First-principles data

InS (Pnnm, no. 58), -2.4% equibiaxial strain in (100) by r2SCAN meta-GGA → longest S–neighbour distance in the first coordination sphere 2.537 Å, relative change in the (100) interplanar spacing 4.946 %
CuGa2AsS2 (I-4m2), -2% uniaxial strain along [100] by HSE06 hybrid DFT (remark: doubtful: two programs disagree under PBEsol) → longest S–neighbour distance in the first coordination sphere 2.338 Å
BaCu2GeS3Se (P1), +2% biaxial strain in the (100) plane by r2SCAN meta-GGA → longest S–neighbour distance in the first coordination sphere 2.478 Å, relative change in the (100) interplanar spacing -1.619 %
In2AlGaS4 (Cm), +1% biaxial strain in the (010) plane by r2SCAN meta-GGA → longest S–neighbour distance in the first coordination sphere 2.312 Å, relative change in the (010) interplanar spacing -0.362 %